Simulation summary

layered hexagonal (held flat) Al0.75Sc0.25N with Mg on 2.08% of the cation sites and Si on 2.08% of the cation sites, stress-free, one quasi-random Al34Sc12SiMgN48 cell by r2SCAN+rVV10 (remark: the same calculation in HSE06 missed its lab check) → theoretical VBM–CBM gap (counting any defect levels) 2.3 eV
α-cristobalite SiO2(101) with 4.9 single silanols per nm², reaction O-H* + SbBr3 → O-SbBr2* + HBr (first ligand exchange), 1.63 nm² cell by transition-state theory on r2SCAN+rVV10 (remark: this method missed its lab check on barriers; a higher saddle may lie on the way; the products lie above the transition state) → log10 of the rate constant in s⁻¹ from the adsorbed state at 300 °C 6.5, log10 of the rate constant in s⁻¹ from the adsorbed state at 400 °C 7.4
W(110) slab, initially bare, with N surface coverage of 1.2 atoms per square nanometre, 0.85 nm² cell by r2SCAN+rVV10 → pre-modification mean Bader charge of surface W that becomes bonded to 1 added N -0.07 e, mean atoms-in-molecules (AIM) Bader charge after the modification for surface W having 1 added N in its coordination shell 0.37 e, mean d(W–W) of intact back bonds, pre-modification, surface W receiving 1 added N 2.717 Å, mean W–W back-bond length after modification, intact back bonds of surface W bonded to 1 added N 2.747 Å
cristobalite-like GeSe2 (I-42d), germanium-site ruthenium (RuGe) by G0W0@r2SCAN + r2SCAN+rVV10 relaxation energies (remark: less sure for a partly filled d or f shell; a lower state may be missing; a charge may not be stable; not converged with the cell's size; not checked against measurements) → double acceptor level (-/2-) above Ev 2.17 eV, triple acceptor level (2-/3-) above Ev 2.34 eV
ordered AlSb0.125As0.875 (F-43m), aluminum-site strontium (SrAl), an ordered alloy, on the 16e site with 4 As neighbours at a mean 2.48 Å by DD-RSH-CAM (remark: may be too deep; a less sure level; this method missed its lab check) → acceptor level (0/-) above Ev 0.47 eV, acceptor level (0/-) below Ec 1.32 eV
amorphous In-Ga-Zn oxide (In:Ga:Zn = 1:1:4), Zn atom (bonded to 4 O at 1.92 to 2.06 Å), defect-free, quenched sample 6 by HSE06 on r2SCAN geometries (remark: such values missed their lab check; a learned potential made the glass) → C_Q (e²qQ/h) of ⁶⁷Zn 18.3 MHz
amorphous Ga-Zn oxide (Ga:Zn = 1:5), O atom (bonded to 1 Ga and 2 Zn; 2.62 Å from the defect) at an O vacancy (charge 0; the missing O was bonded to 1 Ga and 3 Zn; nearest metals Ga at 1.5 Å, Zn at 1.6 Å, Zn at 2.7 Å, Zn at 2.8 Å and Zn at 3.1 Å) by LAK on r2SCAN geometries (remark: such values missed their lab check; a learned potential made the glass) → nuclear quadrupole coupling constant C_Q of ¹⁷O 4.19 MHz
bulk ZnO (P63mc) in which manganese occupies 6.25% of the zinc positions (impurity density 2.6×10²¹ cm⁻³), periodic array of neutral dopants, at the undoped r2SCAN lattice, no spin-orbit coupling by LAK on r2SCAN geometries (remark: not checked against measurements; one dopant per cell can't show mixed charge states) → number of mobile carriers per dopant in the bands of the host 0.00
gas-phase oxidative addition Ru(acac)2(CO) + CH3OH → RuH(CH3O)(acac)2(CO), acac: acetylacetonate by ωB97X-D3(BJ) → first reactant's Hirshfeld charge on ruthenium 0.49 e, r(O-H) for the reacting bond of reactant 2 0.96 Å, Mayer bond order of the second reactant's reacting oxygen–hydrogen bond 0.98, Hirshfeld (stockholder) charge of oxygen in the second reactant -0.26 e
amorphous indium zinc oxide with an atomic In:Zn ratio of 1:5, O atom (bonded to 1 In and 3 Zn; 2.90 Å from the defect) at interstitial H (charge -1; as H on metal; nearest metals Zn at 1.6 Å, Zn at 1.7 Å, Zn at 2.4 Å, Zn at 2.5 Å and In at 3.1 Å) by r²SCAN (remark: not checked against measurements; a learned potential made the glass; usually not the lowest form at this charge; without the cell's charged background, about 0.2 eV higher per unit of positive charge; with the core hole its sign may differ) → ΔEB(O 1s, initial state) with respect to the pristine-film O average -0.13 eV, O 1s BE shift (initial state only, same atom, defective minus pristine) -0.17 eV
diffusion of the interstitial B in bulk fluorite NiSi2 by r²SCAN (remark: not checked against measurements; some host atoms leave their sites in the lowest form) → activation barrier for migration 0.16 eV
Al(Me-amd)(CH3)2 adsorbed on Al-terminated Ni2Al3(10-11), Me-amd: N,N'-dimethylacetamidinate by detailed balance with unit sticking on optB88-vdW//rev-vdW-DF2 (remark: the same calculation in rev-vdW-DF2 missed its lab check on binding energies) → log₁₀ of the desorption rate coefficient in s⁻¹ at 200 °C -3.9, log₁₀ of the desorption rate coefficient in s⁻¹ at 300 °C 0.5, log₁₀ of the desorption rate coefficient in s⁻¹ at 400 °C 3.6
Si-I, platinum-lithium pair (Pt_Si–Li_i), charge 0, spin 1/2, about C1 symmetry, nucleus: Pt with 4 Si at 2.34 to 2.36 Å and 1 Li at 2.50 Å, part of the defect and with the most spin by r2SCAN on HSE06 geometries (remark: transition-metal guests' couplings missed their lab check; the ground state is unsure; much of the isotropic part may be the PAW potential's error; the orbital term is left out, and may be large; in a test radical the isotropic part was over 25% off the all-electron value) → isotropic hfcc for ¹⁹⁵Pt -331 MHz
AlNi (Pm-3m), randomly distributed Ta_Al substitutional defects, 6.1 per 100 lattice sites, or 12% of the Al sites, begun with parallel moments by r2SCAN on PBEsol geometries (remark: this functional tends to overestimate metals' moments) → Fermi-level DOS per atom 0.42 states/(eV atom)
Mo(cyclo[CCHCHCHCH]) adsorbate on the Si-terminated Mo5Si3(110) slab by RPBE//rev-vdW-DF2 (remark: the same calculation in rev-vdW-DF2 missed its lab check) → formation energy relative to Mo(s), CH4(g) and H2(g) 6.79 eV
lone W ad-atom on Ag(100) by transition-state theory on RPBE with r2SCAN+rVV10's prefactor (remark: the same calculation in r2SCAN+rVV10 missed its lab check on barriers; the prefactor is assumed, and may be tenfold off) → exchange frequency per pathway with a surface atom at 25 °C 2.8e+07 s⁻¹, exchange frequency per pathway with a surface atom at 100 °C 2.7e+08 s⁻¹, exchange frequency per pathway with a surface atom at 250 °C 3.6e+09 s⁻¹, exchange frequency per pathway with a surface atom at 400 °C 1.5e+10 s⁻¹
AlRh (Pm-3m), vacancy-assisted scandium migration, on Al's site, paired with a vacancy of Al by RPBE on r2SCAN geometries (remark: not checked against measurements; activation energies built on it missed their lab check) → migration energy for three-dimensional diffusion 2.04 eV, peak energy of the highest impurity–vacancy exchange step, measured from the most strongly bound impurity–vacancy pair 2.04 eV
β-ZrF4(100), ligand transfer F* + CH3COOH → CH3COO* + HF, which hands CH3COO to a top Zr atom (originally bonded to 6 F), 1.54 nm² cell by ωB97M-V//r2SCAN+rVV10 (remark: not checked against measurements; the product has a lower form) → overall reaction energy, separated reactants to separated products 0.15 eV, E_des of the gaseous product 0.99 eV
breaking of the Ta–O bond in the Ta2O5 model compound TaO(OH)2-OTaO(OH)2 by ethanoic acid under aqueous conditions, 3 further explicit waters, etchant at 1 mol/L, a path on which the metal first binds the new group by ωB97M-V/C-PCM//B3LYP-D4 (remark: this method missed its lab check; the change with temperature is unreliable; the metal has fewer neighbors than in many solids, so may react far more easily than its film; the metal may hold too few waters; ωB97M-V's barriers on metals are below measured ones; forms with a further bridge, which can be much lower, were left out) → common logarithm of the transition-state theory (TST) rate per bond per second in 1 molar etchant at 80 °C 2.5
amorphous gallium zinc oxide with an atomic Ga:Zn ratio of 1:2, Ga atom (bonded to 4 O; 3.47 Å from the defect) at an O vacancy with one H 4.0 Å away (charge -1; as H on metal; the missing O was bonded to 1 Ga and 2 Zn; the metals nearest to the vacant site are Zn at 1.4 Å, Zn at 1.7 Å, Ga at 2.1 Å, Ga at 3.1 Å and Zn at 3.2 Å) by HSE06 on r2SCAN geometries (remark: such values missed their lab check; a learned potential made the glass; metals trap two of the electrons, and in HSE06 such forms are almost never as stable as charge +1) → C_Q(⁷¹Ga) 16.6 MHz
bond-breaking step that turns adsorbed CH3C(CH2)CH3 into adsorbed CH3C(CH2)CH2 plus hydrogen adatom on Al/Ru-terminated RuAl(110) by RPBE//rev-vdW-DF2 → transition-state energy relative to the adsorbed reactant 0.43 eV, transition-state energy referenced to the vapor-phase reactant 0.24 eV
aqueous cleavage of the Si-C bond of Si(OH)3-C6H5 (a cluster model of a low-k film, as made or after a plasma) by water, 3 further explicit waters, in pure water, direct path with no adduct by LC-ωPBE-D3(BJ)/SMD//B3LYP-D4 (remark: this method missed its lab check; the change with temperature is unreliable) → log10(k_Eyring/s⁻¹) per bond at 80 °C in pure water -13.3, log10(k_Eyring/s⁻¹) per bond at 160 °C in pure water -10.2
fluorinated wurtzite ZnO(10-10), with 11.9 F per nm², ligand transfer F* + SiH2Cl2 → Cl* + SiH2FCl, which hands Cl to a top Zn atom (originally bonded to 4 F and 1 O), 1.34 nm² cell by HSE06-D3(BJ)//r2SCAN+rVV10 (remark: r2SCAN+rVV10 missed its lab check on barriers; the surface is metastable, as it has a lower form) → ΔE‡ relative to the adsorbed state 0.49 eV, saddle-point energy relative to the separated reactants -0.05 eV, backward barrier from the adsorbed product state 1.51 eV, effective barrier including desorption, defined as the largest rise from any state to a later state 0.55 eV
hydroxylated (111) surface of bixbyite In2O3 with a bridging OH density of 3.4 nm⁻², band of the O-H stretch of weakly hydrogen-bonded OH bonded to three In (one mode per cell) at the reacting site after the step O-H* + HfCl4 → O-HfCl3* + HCl, 1.8 nm² cell by PBEsol (remark: the product may have lower forms) → bond length averaged over the stretching bonds 0.988 Å